Simulation summary

Crystal; Space group; Method; Bulk modulus [GPa]
Ni2PdCo; Pmm2; PET-OMat-S (machine-learned potential); 178
PbGe2WO8; Cmm2; MACE-MPA-0 (machine-learned potential); 145
Ga3ScO6; R3; SevenNet-l3i5 (machine-learned potential); 183
Cd2CaBaSi2; Pmm2; PET-MAD-S 1.6 (machine-learned potential); 45